Computed values

crystal, functional, remark, ΔE_diss(0 K) [eV]
gas-phase dissociation SiCpCl2⁺ → SiCl2 + Cp⁺, ωB97M-V//ωB97X-D3(BJ), not checked against measurements, 3.07